First-principles data

Calculations on a free-standing 1.1 nm thick (100) film of copper dialuminide (CuAl2) (I4/mcm, no. 140) (11 atomic layers, both faces Al-terminated and cut 1.09 Å above the next Al layer, with 3.5 H atoms/nm² adsorbed in an ordered layer on the top face, 300 K, current along [010]) with r2SCAN (remark: not checked against measurements; partly reconstructed from the ideal cut) yield a ballistic-limit G/W (chemical potential shift Δμ = -0.2 eV) of 9.46 G₀/nm, a ballistic-limit G/W (chemical potential shift Δμ = -0.1 eV) of 10.1 G₀/nm, a ballistic-limit G/W (chemical potential shift Δμ = +0.1 eV) of 8.90 G₀/nm and a ballistic-limit G/W (chemical potential shift Δμ = +0.2 eV) of 9.29 G₀/nm. Calculations on a free-standing 1.16 nm thick (110) film of Al2Sc (Fd-3m, no. 227) (9 atomic layers, both faces Al-terminated, 300 K, current along [001]) with RPBE on rescaled r2SCAN geometries (remark: not checked against measurements) yield a ballistic-limit G/W (chemical potential shift Δμ = -0.2 eV) of 8.41 G₀/nm, a ballistic-limit G/W (chemical potential shift Δμ = -0.1 eV) of 7.71 G₀/nm, a ballistic-limit G/W (chemical potential shift Δμ = +0.1 eV) of 4.80 G₀/nm and a ballistic-limit G/W (chemical potential shift Δμ = +0.2 eV) of 6.13 G₀/nm. With PBEsol on rescaled r2SCAN geometries, we obtain for a free-standing 1.18 nm thick (111) film of molybdenum (Mo) (Im-3m, no. 229) (13 atomic layers, with 5.8 F atoms/nm² adsorbed in an ordered layer on the top face, 300 K, current along [10-1]) (remark: not checked against measurements) a ballistic-limit G/W (chemical potential shift Δμ = -0.2 eV) of 6.84 G₀/nm, a ballistic-limit G/W (chemical potential shift Δμ = -0.1 eV) of 7.04 G₀/nm, a ballistic-limit G/W (chemical potential shift Δμ = +0.1 eV) of 6.78 G₀/nm and a ballistic-limit G/W (chemical potential shift Δμ = +0.2 eV) of 4.93 G₀/nm. Calculations on a free-standing 0.7 nm thick (01-11) film of Ta2N (P-3m1) (9 atomic layers, both faces Ta-terminated and cut 0.18 Å above the next N layer, 300 K, current along [11-2-3]) with RPBE on rescaled r2SCAN geometries (remark: not checked against measurements) yield a ballistic-limit G/W (chemical potential shift Δμ = -0.2 eV) of 4.41 G₀/nm, a ballistic-limit G/W (chemical potential shift Δμ = -0.1 eV) of 4.38 G₀/nm, a ballistic-limit G/W (chemical potential shift Δμ = +0.1 eV) of 4.21 G₀/nm and a ballistic-limit G/W (chemical potential shift Δμ = +0.2 eV) of 4.58 G₀/nm. Calculations on a free-standing 1.76 nm thick (100) film of triniobium aluminide (Nb3Al) (Pm-3n, no. 223) (13 atomic layers, both faces Al/Nb-terminated, 300 K, current along the more conductive in-plane <100> axis) with PBEsol + non-self-consistent spin-orbit coupling on rescaled r2SCAN geometries (remark: not checked against measurements; functionals differ widely on its moments) yield a ballistic-limit G/W (chemical potential shift Δμ = -0.2 eV) of 10.2 G₀/nm, a ballistic-limit G/W (chemical potential shift Δμ = -0.1 eV) of 9.54 G₀/nm, a ballistic-limit G/W (chemical potential shift Δμ = +0.1 eV) of 10.1 G₀/nm and a ballistic-limit G/W (chemical potential shift Δμ = +0.2 eV) of 10.0 G₀/nm. With r2SCAN, we obtain for a free-standing 3.11 nm thick (10-10) film of rhenium (Re) (P63/mmc, no. 194) (26 atomic layers, both faces Re-terminated and cut 0.80 Å above the next layer, 300 K, current along [0001]) (remark: not checked against measurements) a ballistic-limit G/W (chemical potential shift Δμ = -0.2 eV) of 46.8 G₀/nm, a ballistic-limit G/W (chemical potential shift Δμ = -0.1 eV) of 44.2 G₀/nm, a ballistic-limit G/W (chemical potential shift Δμ = +0.1 eV) of 44.0 G₀/nm and a ballistic-limit G/W (chemical potential shift Δμ = +0.2 eV) of 44.3 G₀/nm. With PBEsol on rescaled r2SCAN geometries, we obtain for a free-standing 1.94 nm thick (100) film of iridium monosilicide (IrSi) (Pnma, no. 62) (21 atomic layers, both faces Si-terminated and cut 1.00 Å above the next Ir layer, 300 K, current along [001]) (remark: not checked against measurements) a ballistic Landauer conductance per width of 9.89 G₀/nm, a ballistic electrical conductance divided by cross-section area of 0.396 ×10¹⁵ S/m², a ballistic conductance per unit area relative to bulk of 1.20 and a σ/σ_bulk (same constant τ) of 1.17. Calculations on a free-standing 0.22 nm thick (110) film of Al3Os2 (I4/mmm, no. 139) (1 atomic layer, 300 K, current along [1-1-1]) with RPBE on rescaled r2SCAN geometries (remark: not checked against measurements) yield a ballistic-limit G/W (chemical potential shift Δμ = -0.2 eV) of 2.17 G₀/nm, a ballistic-limit G/W (chemical potential shift Δμ = -0.1 eV) of 2.09 G₀/nm, a ballistic-limit G/W (chemical potential shift Δμ = +0.1 eV) of 2.33 G₀/nm and a ballistic-limit G/W (chemical potential shift Δμ = +0.2 eV) of 2.20 G₀/nm.